Calculated properties

Q: What does PBEsol on rescaled r2SCAN geometries give for cleavage through a sheet of Re on Ir sites in the (111) plane of cubic Ir in #225 (Γ_Re = 3.91 nm⁻² (1 per 4 primitive 2D cells), cell charge q = 0, cleaved between atomic planes spaced by 2.22 Å) (remark: the same calculation in r2SCAN missed its lab check)?
A: The segregation energy per Re atom from the bulk to the relaxed fracture surface (negative for an embrittler) is 0.39 eV and the relative change in relaxed work of separation with respect to the pure crystal is 4.6 %.